First-principles data

Within r2SCAN+rVV10, O incorporated on the Se sublattice (O(Se)) in ordered GeSe0.75S0.25 [P-1, No. 2] (alloy with ordered site occupancy, 2i crystallographic site with 3 adjacent germanium atoms, 2.56 Å away on average) is found to have a net atomic charge of O from Bader analysis, defect charge state 0 of -1.27 e.
Within r2SCAN+rVV10, interstitial O in monoclinic As2Se3 [P21/c] (remark: the guest may have taken a host atom's site) is found to have a net atomic charge of O from Bader analysis, defect charge state +2 of -1.16 e.